| Compound | System | Method | Remark | Result |
|---|---|---|---|---|
| low-density amorphous InGaZnO4 (5.24 g/cm³) | O atom (bonded to 2 Ga and 1 Zn; 3.15 Å from the defect) at interstitial H (charge -1; as a hydroxyl; nearest metals Zn at 2.4 Å, Zn at 2.4 Å, Ga at 2.6 Å, In at 2.9 Å and In at 3.5 Å) | r2SCAN | not checked against measurements; a learned potential made the glass; it may ionize in a larger cell; metals trap two of the electrons, and in HSE06 such forms are almost never as stable as charge +1; without the cell's charged background, about 0.2 eV higher per unit of positive charge; with the core hole its sign may differ | initial-state O 1s core-level shift (CLS) from the mean O binding energy in the defect-free film 0.54 eV; O 1s BE shift (initial state only, same atom, defective minus pristine) 0.10 eV |
| abstraction NbCl5(g) + H(g) → NbCl4(g) + HCl(g) | - | ωB97X-D3(BJ) | - | first reactant's reacting Nb–Cl bond length 2.30 Å; Nb–Cl Mayer bond order in the first reactant (reacting bond) 1.13; net charge on the Nb atom in reactant 1 by Hirshfeld partitioning 0.74 e |
| normal In-O bond near the interface of a-Al2O3 on a-InGaZnO4 | 3.3 Å into the amorphous InGaZnO4 from interface 2, total charge 0, reaction: In-O + HF → In-F + H-O | r²SCAN + harmonic transition-state theory | one path at one site in one model; more than one step, with one saddle converged; only H's modes are counted; no tunnelling; not checked against measurements | reverse H/D kinetic isotope effect at 125 °C 1.2; reverse H/D kinetic isotope effect at 400 °C 1.2 |
| the gas-phase dissociative ionization e⁻ + Si(iBu)F3 → Si(iBu)F2 + F⁺ + 2 e⁻ | - | B2GP-PLYP-D3(BJ)//ωB97X-D3(BJ) | not checked against measurements | reaction threshold energy from thermochemistry at 0 K 24.36 eV |
| the reaction POF3* → PF2O* + F* on Rh(111) | - | rev-vdW-DF2 | this method missed its lab check; no saddle, as the path falls straight to the products | top of the proposed energy profile, referenced to the adsorbed reactant 0.03 eV; energy of the highest point on the proposed path relative to the gas-phase reactant -0.46 eV |
| Cd–In pair (neutral atoms, isolated) | lowest state found, referenced to the free atoms | scalar-relativistic CCSD(T) | not checked against measurements; less sure, as one determinant describes the pair poorly | two-body interaction energy at 1.1 Å separation 180.4 eV |
| CH3C(CH2)(CH3)N adsorbed on W(110) | - | RPBE//rev-vdW-DF2 | the same calculation in rev-vdW-DF2 missed its lab check | energy of formation from CH4(g), NH3(g) and H2(g) 2.91 eV |
| gas-phase reaction SiH3(StBu) → SiH3 + StBu | - | r²SCAN-D4//PBE0-D3(BJ) | not checked against measurements | bond dissociation enthalpy at 298 K 335.0 kJ/mol |
| gaseous B(NMe2) | name: (dimethylamido)boron | ωB97X-D3(BJ) | - | Hirshfeld charge of the boron atom -0.08 e; net Hirshfeld charge on the dimethylamide ligand 0.08 e |
| monoclinic HfO2 (P21/c) alloyed with In and Ta at 3.12% and 3.12% of the metal sites, respectively | cell and ions relaxed to zero stress, single Hf30InTaO64 SQS cell | r²SCAN+rVV10 | - | mean Born dynamical charge of In 3.66 e; mean Born dynamical charge of Hf 5.14 e; mean Born dynamical charge of Ta 6.16 e; mean Born dynamical charge of O -2.56 e |
| product complex of the vapor-phase ligand redistribution NbF5 + Zn(C2H5)2 → Nb(C2H5)F4 + Zn(C2H5)F | S = 0 | ωB97X-D3(BJ) | - | interatomic distance R(Nb-F) for the bond cleaved during the reaction 2.04 Å; Mayer bond index of the Nb-F bond that the reaction cleaves 0.52; interatomic distance R(Zn-C) for the bond cleaved during the reaction 4.05 Å; Mayer bond index of the Zn-C bond that the reaction cleaves 0.00; d(Nb–C) for the bond formed by the reaction 2.12 Å; MBO of the Nb–C bond that forms in the reaction 1.13 |
| Ni adatom on Ni/Si-terminated δ-Ni2Si(001) | most stable termination, unreconstructed | r²SCAN + transition-state theory with r²SCAN vibrations | this method missed its lab check on pure metals' adatoms; this ideal face wouldn't be stable in equilibrium | log10 of the single-defect diffusivity in the [010] direction in cm² s⁻¹ at 300 °C -7.9 |
| H-covered Si(001)-2×1, with its top layer of Ge | reaction H* + H* → H2(g) (recombinative desorption; both atoms leave one Ge atom) with both atoms from the first of two neighbouring top atoms that aren't dimerised (GeH-H and GeH-H), 2.36 nm² simulation cell | rev-vdW-DF2//r²SCAN+rVV10 | not checked against measurements | reaction energy to the separated products 0.65 eV; E_rxn, adsorbed final state, no desorption 0.90 eV |
| isolated slab with 6 metal-atom layers built from bulk ferroelectric Pca21 HfO2 in the (001) orientation | c as the polar axis, each termination takes up 1 HF per cell of area 26 Å², terminations named for their as-cleaved polarity | r²SCAN+rVV10 | not checked against measurements; the film left that phase as it relaxed, and what it became depends on the search | cation interlayer relaxation Δd_1,2 vs. bulk (counted from the P+ surface) 3.1 %; cation interlayer relaxation Δd_2,3 vs. bulk (counted from the P+ surface) 4.2 %; cation interlayer relaxation Δd_3,4 vs. bulk (counted from the P+ surface) 3.6 %; cation interlayer relaxation Δd_4,5 vs. bulk (counted from the P+ surface) 3.4 %; cation interlayer relaxation Δd_5,6 vs. bulk (counted from the P+ surface) 2.5 % |
| δ-ZnCl2 (100) slab | reaction Zn(PMe3)2* + 2 Cl* → Zn vacancy + ZnCl2(PMe3)2(g) at a top Zn atom (originally bonded to 4 Cl), in-plane supercell area: 1.82 nm2 | rev-vdW-DF2//r²SCAN+rVV10 | not checked against measurements; a state may be metastable | energy change on desorption of the etch product 1.98 eV |
| the gas-phase dissociative ionization e⁻ + SnCl4(NMe3) → SnCl3(NMe3) + Cl⁺ + 2 e⁻ | - | r²SCAN-D4//ωB97X-D3(BJ) | not checked against measurements | reaction threshold energy from thermochemistry at 0 K 16.29 eV |